Relaxed structures from a DFT study of N on Se's site next to Nb on W's site in WSe2 (P63/mmc); 2H polytype, at the measured lattice

They can include metastable forms, forms that only their symmetry keeps from distorting, and reference structures, such as a clean host or a free molecule. Many lattices were held, and may come from another functional. Learned potentials proposed many of the starting structures, and made any amorphous part.

A supercell with the defect (1 N, 1 Nb, 47 Se and 23 W atoms, charge -1, net moment 1 μB), relaxed in r2SCAN:
72
Lattice="-9.846 5.6846 0 -9.846 -5.6846 0 3.282 0 12.96" pbc="T T T"
Se -8.196 -4.738 1.562
Se -13.117 -1.897 1.562
Se -9.836 -1.896 1.562
Se -6.553 -1.895 1.562
Se -3.266 -1.892 1.562
Se -14.756 0.948 1.562
Se -11.478 0.948 1.561
Se -8.198 0.948 1.56
Se -4.909 0.946 1.56
Se -1.631 0.938 1.56
Se -9.841 3.793 1.562
Se -6.556 3.79 1.561
W -9.837 -3.79 3.227
W -6.551 -3.789 3.228
W -14.756 -0.948 3.227
W -11.475 -0.947 3.228
W -8.192 -0.947 3.229
W -4.909 -0.948 3.229
W -1.631 -0.947 3.236
W -13.115 1.896 3.23
W -9.835 1.896 3.228
W -6.551 1.893 3.225
W -3.267 1.893 3.229
W -8.195 4.737 3.231
Se -8.194 -4.733 4.892
Se -13.117 -1.896 4.895
Se -9.835 -1.895 4.896
Se -6.552 -1.896 4.896
Se -3.274 -1.897 4.901
Se -14.758 0.947 4.896
Se -11.475 0.946 4.897
Se -8.193 0.948 4.895
Se -4.913 0.948 4.896
Se -1.629 0.949 4.902
Se -9.837 3.787 4.897
Se -6.549 3.785 4.891
Se -8.177 4.756 7.834
Se -9.843 -3.8 8.084
Se -6.564 -3.78 8.067
Se -11.49 -0.958 8.084
Se -8.209 -0.959 8.079
Se -14.764 -0.947 8.068
Se -4.936 -0.934 8.084
Se -1.673 -0.934 8.066
Se -13.118 1.904 8.079
Se -9.853 1.867 8.066
Se -6.575 1.911 8.085
Se -3.298 1.904 8.08
W -8.183 -4.859 9.688
W -13.136 -1.893 9.747
W -9.847 -1.908 9.747
W -6.571 -1.895 9.745
W -3.3 -1.889 9.745
W -11.496 0.936 9.746
W -8.215 0.933 9.74
W -14.768 0.954 9.726
W -4.94 0.962 9.749
W -1.664 0.954 9.742
Nb -9.743 3.855 9.707
W -6.664 3.879 9.691
N -8.17 4.764 10.652
Se -9.805 -3.857 11.379
Se -6.591 -3.836 11.383
Se -11.488 -0.957 11.415
Se -8.205 -0.959 11.411
Se -14.827 -0.939 11.384
Se -4.936 -0.937 11.413
Se -1.629 -0.936 11.407
Se -13.132 1.895 11.404
Se -9.832 1.906 11.406
Se -3.296 1.906 11.412
Se -6.608 1.973 11.38

A supercell with the defect (1 N, 1 Nb, 47 Se and 23 W atoms, charge -1, net moment 1 μB), relaxed in HSE06:
72
Lattice="-9.846 5.6846 0 -9.846 -5.6846 0 3.282 0 12.96" pbc="T T T"
Se -8.194 -4.741 1.574
Se -13.115 -1.899 1.574
Se -9.833 -1.897 1.573
Se -6.551 -1.896 1.574
Se -3.265 -1.895 1.574
Se -14.754 0.947 1.573
Se -11.475 0.947 1.573
Se -8.195 0.946 1.573
Se -4.906 0.944 1.572
Se -1.629 0.937 1.573
Se -9.837 3.792 1.576
Se -6.554 3.788 1.574
W -9.835 -3.792 3.227
W -6.549 -3.791 3.227
W -14.754 -0.949 3.227
W -11.473 -0.948 3.228
W -8.191 -0.949 3.228
W -4.907 -0.949 3.228
W -1.628 -0.949 3.236
W -13.113 1.895 3.229
W -9.833 1.894 3.229
W -6.549 1.892 3.225
W -3.266 1.891 3.229
W -8.193 4.735 3.232
Se -8.192 -4.734 4.88
Se -13.114 -1.897 4.882
Se -9.833 -1.897 4.883
Se -6.55 -1.897 4.883
Se -3.271 -1.898 4.887
Se -14.756 0.945 4.883
Se -11.473 0.945 4.884
Se -8.191 0.946 4.883
Se -4.91 0.946 4.883
Se -1.627 0.947 4.888
Se -9.835 3.786 4.887
Se -6.547 3.784 4.88
Se -8.178 4.759 7.848
Se -9.845 -3.801 8.098
Se -6.567 -3.779 8.081
Se -11.491 -0.956 8.097
Se -8.211 -0.958 8.09
Se -14.767 -0.945 8.081
Se -4.938 -0.932 8.098
Se -1.673 -0.931 8.08
Se -13.12 1.906 8.089
Se -9.854 1.869 8.08
Se -6.579 1.914 8.098
Se -3.301 1.906 8.091
W -8.185 -4.859 9.689
W -13.138 -1.893 9.746
W -9.848 -1.907 9.747
W -6.575 -1.893 9.744
W -3.301 -1.89 9.744
W -11.499 0.939 9.745
W -8.216 0.932 9.741
W -14.768 0.956 9.725
W -4.941 0.965 9.748
W -1.668 0.957 9.742
Nb -9.743 3.857 9.708
W -6.667 3.882 9.692
N -8.174 4.764 10.643
Se -9.809 -3.855 11.367
Se -6.592 -3.833 11.37
Se -11.491 -0.956 11.401
Se -8.208 -0.957 11.4
Se -14.827 -0.937 11.37
Se -4.938 -0.937 11.4
Se -1.634 -0.933 11.393
Se -13.135 1.897 11.392
Se -9.835 1.905 11.392
Se -3.299 1.908 11.401
Se -6.609 1.972 11.368

A supercell with the defect (1 N, 1 Nb, 47 Se and 23 W atoms, charge -1, net moment 1 μB), relaxed in PBEsol:
72
Lattice="-9.846 5.6846 0 -9.846 -5.6846 0 3.282 0 12.96" pbc="T T T"
Se -8.195 -4.738 1.559
Se -13.115 -1.897 1.558
Se -9.834 -1.896 1.558
Se -6.551 -1.894 1.558
Se -3.265 -1.893 1.561
Se -14.754 0.949 1.558
Se -11.476 0.95 1.557
Se -8.196 0.948 1.557
Se -4.906 0.945 1.555
Se -1.628 0.94 1.56
Se -9.837 3.793 1.563
Se -6.555 3.791 1.558
W -9.834 -3.79 3.229
W -6.549 -3.789 3.228
W -14.754 -0.947 3.227
W -11.472 -0.946 3.228
W -8.19 -0.946 3.228
W -4.907 -0.947 3.229
W -1.628 -0.947 3.238
W -13.113 1.897 3.231
W -9.832 1.896 3.23
W -6.548 1.894 3.224
W -3.265 1.894 3.229
W -8.191 4.738 3.233
Se -8.191 -4.733 4.899
Se -13.114 -1.895 4.899
Se -9.833 -1.894 4.899
Se -6.55 -1.895 4.9
Se -3.272 -1.896 4.906
Se -14.757 0.947 4.9
Se -11.472 0.946 4.901
Se -8.19 0.947 4.899
Se -4.911 0.949 4.899
Se -1.627 0.95 4.906
Se -9.833 3.787 4.905
Se -6.546 3.786 4.897
Se -8.181 4.755 7.83
Se -9.847 -3.801 8.08
Se -6.568 -3.781 8.064
Se -11.493 -0.959 8.08
Se -8.212 -0.96 8.076
Se -14.767 -0.949 8.066
Se -4.938 -0.934 8.08
Se -1.673 -0.935 8.062
Se -13.119 1.905 8.075
Se -9.855 1.868 8.063
Se -6.577 1.91 8.082
Se -3.3 1.903 8.077
W -8.187 -4.859 9.689
W -13.138 -1.893 9.747
W -9.852 -1.908 9.746
W -6.573 -1.895 9.744
W -3.302 -1.888 9.744
W -11.496 0.935 9.745
W -8.218 0.932 9.74
W -14.769 0.954 9.724
W -4.942 0.96 9.749
W -1.667 0.952 9.742
Nb -9.747 3.853 9.705
W -6.666 3.877 9.692
N -8.174 4.762 10.643
Se -9.808 -3.854 11.381
Se -6.592 -3.834 11.383
Se -11.491 -0.956 11.419
Se -8.208 -0.959 11.414
Se -14.826 -0.939 11.386
Se -4.937 -0.939 11.417
Se -1.633 -0.939 11.408
Se -13.133 1.896 11.406
Se -9.837 1.905 11.406
Se -3.298 1.905 11.417
Se -6.608 1.969 11.382

A supercell with the defect (1 N, 1 Nb, 47 Se and 23 W atoms, charge -1, net moment 1 μB), relaxed in RPBE:
72
Lattice="-9.846 5.6846 0 -9.846 -5.6846 0 3.282 0 12.96" pbc="T T T"
Se -8.194 -4.737 1.537
Se -13.115 -1.896 1.537
Se -9.835 -1.895 1.537
Se -6.551 -1.894 1.537
Se -3.263 -1.891 1.534
Se -14.756 0.949 1.538
Se -11.476 0.949 1.536
Se -8.196 0.949 1.536
Se -4.908 0.946 1.534
Se -1.629 0.937 1.534
Se -9.84 3.794 1.536
Se -6.554 3.791 1.538
W -9.835 -3.79 3.226
W -6.55 -3.788 3.227
W -14.753 -0.947 3.227
W -11.473 -0.946 3.228
W -8.191 -0.946 3.228
W -4.906 -0.947 3.227
W -1.629 -0.947 3.235
W -13.114 1.898 3.229
W -9.833 1.897 3.228
W -6.549 1.893 3.224
W -3.265 1.893 3.227
W -8.194 4.738 3.23
Se -8.194 -4.732 4.916
Se -13.115 -1.896 4.919
Se -9.834 -1.895 4.92
Se -6.551 -1.894 4.918
Se -3.272 -1.895 4.925
Se -14.757 0.948 4.92
Se -11.475 0.947 4.92
Se -8.192 0.948 4.92
Se -4.911 0.948 4.919
Se -1.628 0.949 4.923
Se -9.836 3.788 4.922
Se -6.548 3.786 4.914
Se -8.183 4.753 7.822
Se -6.568 -3.781 8.044
Se -14.767 -0.948 8.045
Se -1.671 -0.935 8.044
Se -9.854 1.87 8.044
Se -9.847 -3.802 8.06
Se -11.491 -0.958 8.06
Se -8.21 -0.961 8.056
Se -4.936 -0.935 8.06
Se -13.118 1.906 8.055
Se -6.575 1.909 8.062
Se -3.299 1.903 8.057
W -8.188 -4.856 9.692
W -13.137 -1.892 9.748
W -9.851 -1.909 9.747
W -6.571 -1.896 9.745
W -3.3 -1.888 9.746
W -11.496 0.936 9.745
W -8.217 0.932 9.74
W -14.769 0.953 9.725
W -4.942 0.959 9.75
W -1.665 0.952 9.744
Nb -9.751 3.851 9.71
W -6.662 3.874 9.696
N -8.175 4.761 10.673
Se -9.807 -3.855 11.405
Se -6.592 -3.835 11.406
Se -11.489 -0.956 11.439
Se -8.207 -0.959 11.434
Se -14.826 -0.939 11.408
Se -4.937 -0.939 11.439
Se -1.629 -0.938 11.431
Se -13.133 1.896 11.427
Se -9.835 1.907 11.429
Se -3.298 1.906 11.437
Se -6.607 1.969 11.404
